First-principles data

1. Si dangling bond back-bonded to two N and one O near the Si4O5N2/Si(001) interface, 1.9 Å into the amorphous Si4O5N2 from interface 1, total charge 0, reaction: Si-H + NH3 → Si-NH2 + H2: HISS (remark: one path at one site in one model; an end point may not be fully relaxed; the path dips below its start; not checked against measurements) EIS − [E(neutral passivated site) + E(NH3, gas)] -0.08 eV